compound; symmetry; system; method; remark; result; measured
Cd4Se2TeS; Pm; -; PBE; -; "density 5.254 g/cm³; mean distance to the nearest neighbour 2.653 Å; mean distance from Te to its 4 nearest neighbours 2.808 Å; mean distance from S to its 4 nearest neighbours 2.612 Å"; -
SnSi4C3Ge2; Cm; As_Ge defect (site 2 of 2), on 1 of 6 sublattice sites; PBE; -; "lattice constant a 6.068 Å; lattice constant b 3.503 Å; lattice constant c 14.94 Å; mean distance from the doped site to its 4 nearest neighbours 2.348 Å; change in volume per atom 0.118 %"; -
WSeTe; P6_3mc; W_Te (q = 0) defect, 24-atom supercell, referenced to the pure elements; PBE; doubtful: it includes the strain energy of another functional's geometry; formation energy 4.7 eV; -
Ga4PAs2Sb; Pm; Sb_As (q = 0) defect (site 1 of 2), biaxial ε∥ = -2.4%, (001) plane in the ordered lattice's basis, cell size 32 atoms, μi at pure-element values; PBEsol; doubtful: it includes the strain energy of another functional's geometry; formation energy 0.4 eV; -
PdPtBrCl3; -; sheet; LDA; doubtful; electron affinity 5.1 eV; -
ordered CdS0.5Se0.5; P3m1; (11-20)-oriented surface, 8.4 Å thick film; PBEsol; -; ionization potential 6.0 eV; -
Zr5AgSb3; P63/mcm; Hf substituting for Zr (14-fold site), 10% Hf; PBE; -; density of states within about 0.4 eV of the Fermi level 0.655 states/eV per atom; -
IrCo4; C2/m; -; SevenNet-l3i5 (machine-learned potential); -; "shear modulus (Hill average) 104.8 GPa; Young's modulus (Hill average) 268.4 GPa; Poisson's ratio (Hill average) 0.281; longitudinal speed of sound in a polycrystal 5.312 km/s; transverse speed of sound in a polycrystal 2.934 km/s; elastic Debye temperature 429.0 K"; -
NbMoSSe3; P3m1; V_S (q = 0) defect, simulation box of 24 atoms; GFN1-xTB (tight binding); doubtful: the average over energy may be far from the value at the Fermi level itself, and can even change the other way; density of states within about 0.4 eV of the Fermi level 0.672 states/eV per atom; -
MgZn2O3; P21; neutral O vacancy (site 2 of 3), 24-atom cell, from the pure elements; MACE-MPA-0+D3(BJ) (machine-learned potential); -; formation energy 5.4 eV; -
GaSe; P-6m2; sheet, 3L; HSE06@PBE; -; electron affinity 3.7 eV; GaSe (phase not stated): electron affinity = 3.35 eV
ordered Mg0.75Zn0.25Se; Pm-3m; -; PET-OMat-S (machine-learned potential); -; bulk modulus 58 GPa; -
MnTe2; Fd-3m; (001) surface, 10.9 Å film; PBE; doubtful; density of states within about 0.2 eV of the Fermi level 0.361 states/eV per atom; -
Al2In2GaP5; Pm; neutral In vacancy (site 4 of 4), 40-atom cell, from the pure elements; SevenNet-0+D3(BJ) (machine-learned potential); -; formation energy 2.8 eV; -
ordered Hf0.5Zr0.5O2; Pc; V_O (q = 0) defect (site 2 of 4), 24-atom supercell, referenced to the pure elements; MACE-MPA-0 (machine-learned potential); -; formation energy 6.3 eV; -
Nb2AsPO10; P-4m2; -; PBE; -; volume 13 Å³/atom; -
RbNiCl3; P63/mmc; -; HSE06; -; "calculated widest gap near the Fermi level 3.995 eV; calculated gap between filled and empty levels 3.995 eV; largest spin moment on one atom 1.626 μB"; ordered moment = 1.5 μB (hexagonal, for Ni, 4.2 K)
Zn3S2Se; R3; -; PBEsol; -; "lattice constant a 6.667 Å; lattice constant c 18.97 Å"; -
ordered Ge1.5Si1.5N4; R-3m; S_N defect (next to 2 Ge and 2 Si), on 1 of 16 sublattice sites; revPBE+D3(BJ); doubtful: it includes the strain energy of another functional's geometry; substitution energy 2.9 eV; -
MgZnSSe; P3m1; (11-20)-oriented surface, 8.1 Å thick film; revPBE+D3(BJ); -; electron affinity 3.4 eV; -
Zr2TaNb2N5; Imm2; -; LDA; -; density of states within about 0.4 eV of the Fermi level 0.387 states/eV per atom; -
Ag6Al5InO12; P-31m; -; PBE; doubtful: it includes the strain energy of another functional's geometry; energy of mixing from AgInO2 and AgAlO2 in the P63/mmc structure 30.20 meV/atom; -
CoSbS; P2_13; (001)-oriented surface, 8.8 Å thick film; PBE; -; ionization potential 4.7 eV; -
Pb6SeTe5; P-3m1; Sb_Pb defect (site 3 of 3), on 1 of 18 sublattice sites; LDA; doubtful; "net spin moment of the cell 0.324 μB; largest spin moment on one atom 0.073 μB"; -